Computed values

With r2SCAN, we obtain for cleavage along the (0001) plane of IGZO (R3m) (cation-ordered R3m structure) (remark: this method missed its lab check; a lower structure may be missing; may depend on the slab's thickness; leaves out plastic flow and lattice trapping) a Griffith mode-I fracture toughness of 0.83 MPa m^0.5.

With r2SCAN, we obtain for cleavage along the (311) plane of carbon (Fd-3m) (remark: this method missed its lab check; leaves out plastic flow and lattice trapping) a Griffith mode-I fracture toughness (lowest over the crack front's directions) of 3.32 MPa m^0.5 and a Griffith mode-I fracture toughness (highest over the crack front's directions) of 3.35 MPa m^0.5.

With r2SCAN, we obtain for cleavage on the (111) plane of NiGa (Pm-3m) (remark: this method missed its lab check; leaves out plastic flow and lattice trapping) a Griffith mode-I fracture toughness (lowest over the crack front's directions) of 0.68 MPa m^0.5 and a Griffith mode-I fracture toughness (highest over the crack front's directions) of 0.73 MPa m^0.5.

Calculations on cleavage along the (100) plane of CuPd (Pm-3m) with r2SCAN (remark: this method missed its lab check; leaves out plastic flow and lattice trapping) yield a Griffith mode-I fracture toughness (lowest over the crack front's directions) of 0.71 MPa m^0.5 and a Griffith mode-I fracture toughness (highest over the crack front's directions) of 0.79 MPa m^0.5.